At the PBEsol level, perovskite SrZrO3 with 1 Mg and 2 Ta both substituting for Zr per 8 formula units (lowest arrangement found, stress-free, space group P-1) (remark: not checked against measurements) shows a minimum Γ-point optical phonon wavenumber (40-atom cell, without LO/TO splitting) of 66 1/cm and a max. optical phonon freq. at Γ (40-atom cell, no NAC) of 811 1/cm.
At the PBEsol level, perovskite CaTiO3 with 1 Zn for Ti and 2 La for Ca in 8 formula units (lowest arrangement found, stress-free, space group P1) (remark: not checked against measurements) shows a minimum Γ-point optical phonon wavenumber (40-atom cell, without LO/TO splitting) of 71 1/cm and a max. optical phonon freq. at Γ (40-atom cell, no NAC) of 778 1/cm.